Simulation summary

At the PBE level, TiGeN$_{2}$O [Cc] (remark: doubtful) shows an average electron effective mass of 2.06 m_e.
According to HSE06@PBE, Cs4SnS4 [P-43m] has a calculated E$_{gap}$ of 3.48 eV.
At the PBEsol level, PtNiAl$_{2}$ [P4/mmm] shows a D(E) averaged from about 0.2 eV below to about 0.2 eV above E$_{F}$ of 0.381 states/eV per atom and an average Fermi velocity of 7.586 10⁵ m/s.
At the PBEsol level, cubic perovskite PbSnO$_{3}$ (at 3 GPa) shows a lowest zone-center optical phonon frequency (negative if imaginary) of -111.9 cm-1.
According to PBE, a sheet of MoS3 (+0.75% uniaxial strain along a shortest lattice vector) (remark: doubtful: the cells may differ in a second way, such as a distortion that only some of them made, so their differences needn't come from the stated change) has an IP of 6.51 eV.
At the mBJ level, Sn3GeO8 [Pmmm] (+1.5% shear strain between [001] and [010]) shows a direction-averaged hole mass m$_{h}$ (harmonic mean) of 2.146 m_e.
At the PBE level, LaYAl$_{2}$O$_{6}$ [Imm2] shows a B$_{0}$ of 182 GPa.
According to AM05, ordered In$_{0.4}$Ga$_{0.6}$P [R3m] has an average electron effective mass of 0.12 m_e.